Calculated properties

KTaSi3O9 (space group P-6c2); r²SCAN; splitting of the top two valence bands: 0.03 eV